Computed values

Formula; Symmetry; System; Functional; Remark; Workfunction [eV]; lab value
(001)-oriented MoW2 surface; I4/mmm; 4.7 Å film; WC; -; 4.21; -
HfVS4; P2/m; sheet, 1 layer; DFT (LDA); -; 5.97; -
antimony tritelluride; -; neutral Sb-on-Te antisite (3-fold site) in a sheet, 35-atom cell; revPBE; doubtful; 4.69; -
Zr3CN2; Immm; (010) surface, 6.9 Å film; DFT (LDA); -; 2.79; -
(010)-oriented PtHfGe2 surface; Pmn2_1; 11.7 Å film; DFT (LDA); -; 4.14; -
Cu2Al3; C2/m; (010) surface, 13.1 Å film; DFT-PBEsol; -; 4.14; -
(001)-oriented Ni4ZrAs2 surface; P4_2/mnm; 7.4 Å film; DFT (r2SCAN); -; 4.56; -
(111)-oriented fluorite-type Ga2Au surface; -; 14.3 Å film; DFT (r2SCAN); -; 4.35; -
AlCu; P-6m2; (11-20) surface, 9.8 Å film; DFT-PBE; -; 3.99; -
hafnium(IV) telluride; -; neutral Hf vacancy in a sheet, 36-atom cell; DFT-PBEsol; -; 5.16; -
CuInO2; P3m1; (11-20) surface, 5.1 Å film; r²SCAN+SOC; -; 4.67; -
3R-niobium(IV) sulfide; -; nanosheet, 1 layer; rev-vdW-DF2; -; 6.27; -
CoPtGeSi; P21; (100) surface, 9.5 Å film; DFT (LDA); -; 4.83; -
(11-20)-oriented Nb2CN surface; P3m1; 8.1 Å film; PW91; -; 3.87; -
(110)-oriented GaAuLi2 surface; F-43m; 6.5 Å film; r²SCAN+SOC; -; 3.74; -
(110)-oriented TiSiGe surface; F222; 6.3 Å film; optB88-vdW; -; 4.71; -
(111)-oriented CdPt3 surface; Pm-3m; 11.5 Å film; DFT (r2SCAN); -; 4.99; -
(110)-oriented Al4Co3Ru surface; P4/mmm; 10.1 Å film; DFT-PBEsol; -; 4.93; -
CuO; P42/mmc; (101) surface, 5.1 Å film; DFT-PBE; -; 5.57; CuO (tenorite, C2/c): work function 5.3 eV
NiGaS2Br2; Pmm2; sheet, 1 layer; DFT (LDA); doubtful; 5.96; -
VBr3; -; sheet; WC; -; 5.61; -
PdCo2; -; (110) surface slab, about 7 Å thick ({100} on the underlying cubic axes), with Ag for the outermost Pd; rVV10; -; 4.89; -
ScCuSi; -; (10-10) film, about 11 Å thick (on the ordered crystal's own axes), with Cd for the outermost Sc; DFT-PBE; -; 4.19; -
(001)-oriented rock-salt hafnium(III) nitride surface; Fm-3m; 4.5 Å film; DFT (r2SCAN); -; 2.83; HfN (Fm-3m): work function 3.7 eV